compound	system	theory	remark	gallium-71 quadrupolar coupling C_Q [MHz]
InGaZnO4 in the amorphous state	Ga atom (bonded to 6 O; to 5 O without the defect; 3.61 Å from the defect) at an O vacancy (charge 0; the missing O was bonded to 3 In and 1 Zn; nearest metals In at 1.5 Å, In at 2.0 Å, In at 2.4 Å, Zn at 2.5 Å and Zn at 3.1 Å)	LAK on r2SCAN geometries	such values missed their lab check; a learned potential made the glass	-23.4